First-principles data

Compound & System & Theory & Remark & Outward kinetic energy left to the Ru once it has escaped (estimated after a recoil of 8.639 eV) [eV] & Outward kinetic energy left to the Ru once it has escaped (estimated after a recoil of 11.83 eV) [eV] \\
\hline
Ru(0001), with a full layer of H in fcc hollows & recoil ejection of Ru from the surface, kick along the outward normal to the Ru atom, which has 9 Ru-Ru and 3 Ru-H bonds to the surface and lies 1.04 Å below the highest atom, 1.01 nm² cell at 0 K & r2SCAN molecular dynamics & not checked against measurements & 0.26 & 3.49 \\